Compound; Symmetry; System; Functional; Formation energy E_f [eV]
monoclinic Mo₃Gd₂O₁₂; C2/c, #15; neutral missing O atom, O-rich; r²SCAN+U; 3.57
rhombohedral InBi₃S₆; R3m, #160; neutral missing S atom, S-rich; HSE06+D3; 1.75